We ran r2SCAN on CaF2 (space group Fm-3m) (at 300 K) and found that its Λ_median of heat-carrying phonons is 9.1 nm, its median heat-carrier speed is 3.6 km/s and its median τ_ph (heat carriers) is 2.2 ps.
When magnesium palladium oxide (MgPd3O6) (space group Cmmm) (at 300 K) is calculated with r2SCAN, the Λ_median of heat-carrying phonons is 110 nm, the median heat-carrier speed is 3.6 km/s and the median τ_ph (heat carriers) is 25 ps.
When RhSiTe3 (space group R-3) (at 300 K) is calculated with r2SCAN+rVV10, the Λ_median of heat-carrying phonons is 150 nm, the median heat-carrier speed is 2.4 km/s and the median τ_ph (heat carriers) is 56 ps.
When Ba2GeO4 (space group Pnma) (at 600 K) is calculated with r2SCAN, the Λ_median of heat-carrying phonons is 5.2 nm, the median heat-carrier speed is 1.8 km/s and the median τ_ph (heat carriers) is 2.9 ps.
We ran r2SCAN on CdSiAsP (space group Cc) (at 300 K) and found that its Λ_median of heat-carrying phonons is 390 nm, its median heat-carrier speed is 2.6 km/s and its median τ_ph (heat carriers) is 130 ps.
When MgGeO3 (space group P2_1/m) (at 600 K) is calculated with r2SCAN+rVV10, the Λ_median of heat-carrying phonons is 13 nm, the median heat-carrier speed is 3.7 km/s and the median τ_ph (heat carriers) is 3.4 ps.
When Ba3Si2As4 (space group C2/c) (at 600 K) is calculated with r2SCAN+rVV10, the Λ_median of heat-carrying phonons is 10 nm, the median heat-carrier speed is 1.8 km/s and the median τ_ph (heat carriers) is 4.6 ps.
When FeF3 (space group Fd-3m) (at 600 K) is calculated with r2SCAN+U, the Λ_median of heat-carrying phonons is 13 nm, the median heat-carrier speed is 3.1 km/s and the median τ_ph (heat carriers) is 4.0 ps.
We ran r2SCAN+rVV10 on BaGa2Se4 (space group I422) (at 600 K) and found that its Λ_median of heat-carrying phonons is 9.4 nm, its median heat-carrier speed is 1.8 km/s and its median τ_ph (heat carriers) is 5.6 ps.
We ran r2SCAN on calcium chromium selenide (CaCr2Se4) (space group P2/m) (at 600 K) and found that its Λ_median of heat-carrying phonons is 11 nm, its median heat-carrier speed is 2.2 km/s and its median τ_ph (heat carriers) is 5.2 ps.
When K2Ti(IO3)6 (space group R-3) (at 600 K) is calculated with r2SCAN, the Λ_median of heat-carrying phonons is 4.9 nm, the median heat-carrier speed is 1.9 km/s and the median τ_ph (heat carriers) is 2.3 ps.
We ran r2SCAN+U+rVV10 on cadmium manganese bromide (CdMn3Br8) (space group R-3m) (at 300 K) and found that its Λ_median of heat-carrying phonons is 21 nm, its median heat-carrier speed is 1.8 km/s and its median τ_ph (heat carriers) is 11 ps.
When titanium ruthenium antimonide (Ti2Ru3Sb2) (space group R3m) (at 600 K) is calculated with r2SCAN, the Λ_median of heat-carrying phonons is 23 nm, the median heat-carrier speed is 2.9 km/s and the median τ_ph (heat carriers) is 7.2 ps.
When In4AsP3 (space group P-43m) (at 600 K) is calculated with r2SCAN+rVV10, the Λ_median of heat-carrying phonons is 280 nm, the median heat-carrier speed is 2.5 km/s and the median τ_ph (heat carriers) is 140 ps.
When KDy2Cl7 (space group P21/c) (at 300 K) is calculated with r2SCAN+rVV10, the Λ_median of heat-carrying phonons is 4.1 nm, the median heat-carrier speed is 1.4 km/s and the median τ_ph (heat carriers) is 2.6 ps.
We ran r2SCAN on cesium iridium oxide (Cs4IrO4) (space group C2/m) (at 300 K) and found that its Λ_median of heat-carrying phonons is 8.3 nm, its median heat-carrier speed is 1.4 km/s and its median τ_ph (heat carriers) is 5.6 ps.